{"formula": "CH3CNHCH3* dissociation to CH3CNHCH2* + H* on the CoSi2(110) surface exposing both Co and Si", "xc": "rev-vdW-DF2", "carbon-hydrogen distance in the activated complex (bond being broken) [Å]": 1.92, "abs(ν_imag) at the TS, rigid slab [cm^-1]": 98, "total net Bader charge of the adsorbed species in the TS geometry [e]": -1.09, "ΔZPE‡ (forward) [eV]": -0.18}
{"formula": "(010) surface of YF3 with one extra YF3 unit", "case": "reaction Y* + F* + Al(CH3)3(g) → Y(CH3)* + AlF(CH3)2(g) at the added Y atom (originally bonded to 6 F), periodic surface cell, 1.66 nm² in area", "xc": "ωB97M-V//r2SCAN+rVV10", "remark": "not checked against measurements", "energy change on ligand uptake [eV]": 0.61}
{"formula": "α-cristobalite SiO2(101) with 4.9 single Si-OH groups per nm²", "case": "reaction O-TaCl4* + AlHMe2 → O-TaHCl3* + AlMe2Cl (ligand swap with a co-reactant; following O-H* + TaCl5 → O-TaCl4* + HCl; the grafted Ta is bonded to one O and one OH of the surface), slab model with a 1.63 nm² lateral cell", "xc": "transition-state theory on r2SCAN+rVV10", "remark": "not checked against measurements; the products lie above the transition state; the saddle may be that of another motion", "lg(k/s⁻¹), adsorbed state → TS, at 100 °C": 4.9, "lg(k/s⁻¹), adsorbed state → TS, at 200 °C": 6.6, "lg(k/s⁻¹), adsorbed state → TS, at 300 °C": 7.7, "lg(k/s⁻¹), adsorbed state → TS, at 400 °C": 8.4}
{"formula": "α-MoO3", "case": "bromine-for-oxygen substitution (Br(O)), at the 4c position, 1 × Mo at ⟨d⟩ = 1.67 Å", "xc": "r2SCAN+rVV10 with HSE06 band edges + a polaron self-interaction correction", "remark": "a lower state may be missing; the host's gap is unsure; this method missed its lab check", "(+1/0) defect level above the top of the valence band [eV]": 2.20, "(+1/0) defect level below the bottom of the conduction band [eV]": 1.05}
{"formula": "bare Cu(111)", "case": "C atom (in C4O4W; bonded to O and W, and to Cu of the surface; one of 2 alike) of the adsorbed product of the step W(CO)5* → W(CO)4* + CO* (earlier: W(CO)6 dissociates at its bond to CO), coverage 1.14 per nm²", "xc": "PBEsol ΔSCF on r2SCAN+rVV10 geometries", "remark": "its lab check passed, but had no case like this; the product may have lower forms", "EB(C 1s) (EF = 0, calibrated to one experimental line) [eV]": 285.60}
{"formula": "the aqueous cleavage of the Mo-O bond of MoO2(OH)-OMoO2OH (a cluster model of MoO3) by NH2OH (by its O)", "case": "3 further explicit waters, etchant at 1 mol/L, a path on which the metal first binds the new group", "xc": "B3LYP-D4/C-PCM", "remark": "this method missed its lab check; the metal has fewer neighbors than in many solids, so may react far more easily than its film; the metal may hold too few waters; ωB97M-V's barriers on metals are below measured ones; forms with a further bridge, which can be much lower, were left out", "increase in Gibbs energy at 25 °C across the pair of points setting the barrier in ωB97M-V [kJ mol⁻¹]": 43.0}
{"formula": "phosphosilicate glass (PSG) with P:Si = 1:8 (Si32P4O74 model)", "case": "reaction P=O + H2 → P(H)-OH of one molecule with one P=O bond, at one 1.46 Å double bond between the attacked P (bonded to 4 O) and O (bonded to 1 P), selected for its low transition state", "xc": "r2SCAN+rVV10", "remark": "this method missed its lab check on reaction energies; the glass is a bond-switching model", "E(product) − E(empty glass) − E(free molecule) [eV]": 0.95}
{"formula": "ZrSiO4", "sg": "I41/amd", "case": "K on Si's site", "xc": "DFT (r2SCAN)", "K local moment for q = +2 (PAW sphere) [μ_B]": 0.00, "K local moment for q = 0 (PAW sphere) [μ_B]": 0.00}
{"formula": "a-In-Ga-O (cation ratio In:Ga = 1:2)", "case": "Ga atom (bonded to 6 O; to 4 O without the defect; 3.02 Å from the defect) at an O vacancy holding two H (charge +2; as one H on metal and a hydroxyl; the missing O was bonded to 2 In and 1 Ga; nearest metals Ga at 1.9 Å, In at 2.3 Å, In at 2.4 Å, In at 3.4 Å and Ga at 3.5 Å)", "xc": "HSE06 on r2SCAN geometries", "remark": "such values missed their lab check; a learned potential made the glass; includes a lasting rearrangement of the glass; the sign means little, as η is near 1", "⁷¹Ga quadrupolar coupling constant C_Q [MHz]": -11.3}
{"formula": "α-Al2O3", "case": "carbon-for-oxygen substitution complexed with interstitial copper (C(O)–Cu(i)), charge +1, spin 1, about C1 symmetry, nucleus: O with 4 Al at 1.92 to 2.07 Å and 1 Cu at 2.10 Å, 2.8 Å from the atom with the most spin", "xc": "hybrid DFT (HSE06)", "¹⁷O HFC principal value Aii (lowest in magnitude) [MHz]": -14.7, "¹⁷O A-tensor eigenvalue of intermediate magnitude [MHz]": -15.6, "¹⁷O HFC principal value Aii (greatest in magnitude) [MHz]": -29.7, "A_iso^core(¹⁷O) [MHz]": 3.78}
{"formula": "bare Ir(111) surface", "case": "N atom (in C4H12N2Ti; bonded to 2 C and Ti) of the adsorbed product of the step Ti(NMe2)3* → Ti(NMe2)2* + NMe2* (earlier: Ti(NMe2)4 dissociates at its bond to NMe2), adsorbed at a surface density of 0.98 × 10¹⁴ per cm²", "xc": "r2SCAN ΔSCF on r2SCAN+rVV10 geometries", "remark": "not checked against measurements; the product may have lower forms", "N 1s BE shift vs. N bonded to 2 C and Ti in Ti(NMe2)4(g) (adsorbate-free surface WF added) [eV]": 0.34, "initial-state part of the N 1s shift (relative to N bonded to 2 C and Ti in gaseous Ti(NMe2)4, after adding the adsorbate-free surface's work function) [eV]": 2.17, "final-state (screening) part of the N 1s shift (relative to N bonded to 2 C and Ti in gaseous Ti(NMe2)4, after adding the adsorbate-free surface's work function) [eV]": -1.83}
{"formula": "bare Pd(111) surface", "case": "O atom (in OH; bonded to H, and to Pd of the surface; accepting an H bond from O) of reacted H2O2 (split into 2 × OH (on Pd)), adsorbed at a surface density of 0.95 × 10¹⁴ per cm²", "xc": "PBEsol ΔSCF on r2SCAN+rVV10 geometries", "remark": "other products may be lower", "EB(O 1s) (EF = 0, calibrated to one experimental line) [eV]": 529.61}